DFT results

Sc5 Se4 Si1 in No. 87 was studied in optB88-vdW (remark: doubtful: it includes the strain energy of another functional's geometry), where its formation energy equals -1.58 eV/atom.
ScTiPd2 in P4/mmm was studied in PBEsol, where its formation energy equals -0.68 eV/atom.
Al1 Cu2 Pt1 in No. 216 was studied in MACE-MPA-0 (machine-learned potential), where its formation energy equals -0.47 eV/atom.
Within r2SCAN+D3(BJ), O3 Sn2 Zn1 in No. 31 is found to have a formation energy of -1.29 eV/atom.
Within LDA, C6 Lu5 Sc3 in No. 1 (remark: doubtful: it includes the strain energy of another functional's geometry) is found to have a formation energy of -0.43 eV/atom.
Within MS1, Hg4 Mg1 S2 Se2 Te1 in No. 5 (remark: doubtful: it includes the strain energy of another functional's geometry) is found to have a formation energy of -0.44 eV/atom.
Hg2 Mg1 Te5 Zn2 in No. 44 was studied in HSE06, where its formation energy equals -0.55 eV/atom.
Nb6IrAu in Pm-3 was studied in r2SCAN, where its formation energy equals -0.31 eV/atom.
Within r2SCAN+D3(BJ)-ATM, Ca2Sc2AlSe6 in C2/m is found to have a formation energy of -1.83 eV/atom.
Within MS-PBEl, Al2 Se1 Si1 in No. 122 (remark: doubtful: it includes the strain energy of another functional's geometry) is found to have a formation energy of -0.32 eV/atom.
Within PET-OMat-S (machine-learned potential), Au1 Ca6 Sb2 in No. 189 is found to have a formation energy of -0.77 eV/atom.
Within MACE-MPA-0 (machine-learned potential), As2 Bi1 Cd2 O10 Sb1 in No. 1 is found to have a formation energy of -1.46 eV/atom.
Ag6ZnGa5 in C2/m was studied in LDA (remark: doubtful: it includes the strain energy of another functional's geometry), where its formation energy equals 0.00 eV/atom.
Within HSE06, Hf2 Nb1 Sb1 in No. 123 is found to have a formation energy of -0.41 eV/atom.
Within PET-OMAD-S (machine-learned potential), Br3 Cd1 Tl1 in No. 62 is found to have a formation energy of -0.96 eV/atom.
Au12 Ge1 in No. 204 was studied in SOGGA (remark: doubtful: it includes the strain energy of another functional's geometry), where its formation energy equals 0.08 eV/atom.
Within PBEsol, W2Co3Pt4 in C2/m is found to have a formation energy of -0.20 eV/atom.
Within rMS-RPBEl, Ni2 Pd1 Sc3 in No. 123 (remark: doubtful: it includes the strain energy of another functional's geometry) is found to have a formation energy of -0.62 eV/atom.
Br1 Cl3 Cs4 in No. 139 was studied in r2SCAN, where its formation energy equals -2.20 eV/atom.
Within HSE06, K3Ba6BiSb2O3 in C2/m is found to have a formation energy of -1.58 eV/atom.
Ag2 Au2 Ga1 in No. 15 was studied in PET-MAD-S 1.6 (machine-learned potential), where its formation energy equals -0.07 eV/atom.
Ag1 Ca2 Pd2 in No. 71 was studied in LDA (remark: doubtful: it includes the strain energy of another functional's geometry), where its formation energy equals -0.59 eV/atom.
Within vdW-DF2, Mn2 Si1 Y1 in No. 160 (remark: doubtful: it includes the strain energy of another functional's geometry) is found to have a formation energy of -0.28 eV/atom.
HfZr2S3Se3 in Cm was studied in BEEF-vdW, where its formation energy equals -1.49 eV/atom.
Within HSE06, Rh3 Sn1 in No. 194 (remark: doubtful: it includes the strain energy of another functional's geometry) is found to have a formation energy of -0.42 eV/atom.
MgHfAs2 in R-3m was studied in PET-OMat-S (machine-learned potential), where its formation energy equals -0.75 eV/atom.
CuZn2Al in Pmmn was studied in PBEsol, where its formation energy equals -0.07 eV/atom.
Within r2SCAN, Ga8TeSe3S4 in Cm (remark: doubtful: it includes the strain energy of another functional's geometry) is found to have a formation energy of -0.69 eV/atom.
As1 Cu1 Pd6 in No. 139 was studied in PET-MAD-S 1.6 (machine-learned potential), where its formation energy equals -0.18 eV/atom.
Within PET-OMat-S+D3(BJ) (machine-learned potential), Rb2 Se5 in No. 12 is found to have a formation energy of -0.62 eV/atom.
Ga2Al3SbP4 in Cm was studied in MACE-MPA-0 (machine-learned potential), where its formation energy equals -0.46 eV/atom.
Within HSE06, Ba5 S6 Sr1 in No. 12 is found to have a formation energy of -2.31 eV/atom.